Calculated properties

Task: estimate the r2SCAN meta-GGA result for In_Si substitutional defect at the Si(001)/C49-TiSi<sub>2</sub>(010) interface (0.84×10¹⁴/cm²) (remark: a nearly equal site gives another shift; the contact is strongly strained; an idealized interface; this method failed its lab check).
Answer: energy change on moving the impurity from bulk silicon to the interface -1.18 eV and E<sub>seg</sub> (bulk C49-TiSi<sub>2</sub> → interface) -1.45 eV

Task: estimate the r2SCAN meta-GGA result for amorphous SiO<sub>2</sub>/largely crystalline HfO<sub>2</sub> with a layer of Lu-Tl oxide containing 50% Lu and 50% Tl (remark: a learned potential made the glass).
Answer: ΔVt -0.734 V, thickness increase 2.545 angstrom and energy per cation with respect to the bulk crystalline oxide -0.198 eV

Q: What does r²SCAN+rVV10 give for a La(111)/Ta-terminated Ta<sub>2</sub>B(001) stack?
A: The interface separation energy is 2.84 J/m^2, the work of adhesion W<sub>ad</sub> (at most 2γ_metal) is 1.70 J/m^2, the Young–Dupré contact angle is 0 ° and the interlayer distance at the interface is 2.81 angstrom.

Q: What does r2SCAN meta-GGA give for the InGaAs<sub>2</sub>/Mg<sub>2</sub>Y<sub>2</sub>O<sub>5</sub> interface (remark: a learned potential made the glass; this method failed its lab check)?
A: The gate dielectric density is 4.183 g/cm^3 and the ε<sub>∞</sub> of the gate dielectric is 3.437.